r²SCAN+rVV10 predicts that a single Mo adatom on Cu(100) with Pd in a quarter of its top layer (remark: the added element's arrangement is assumed) has a shortest adatom–Cu bond length at the global-minimum site of 2.59 Å, a vertical adatom height in the most favourable adsorption site, referenced to the clean surface's outermost atom of 1.81 Å, a net Bader charge at the lowest-energy adsorption site of 0.45 e and a magnitude of the Hirshfeld atomic spin population N↑ − N↓ of the adatom at the minimum-energy site of 3.97 μ_B.